Simulation summary

B2AsN (P-4m2); PBEsol; energy of mixing from BN and BAs in the F-43m structure 714.3 meV/atom